Simulation summary

crystal, symmetry, case, theory, remark, result
NbTi4HfN6, No. 99, "Zr on the Hf site, 1 out of 4", r²SCAN, doubtful, substitution energy 0.11 eV
Co10HfLa, No. 47, "neutral vacancy on the Co sublattice (site 2 of 5), pure-element reservoirs, 24-atom supercell", r²SCAN, -, formation energy 1.23 eV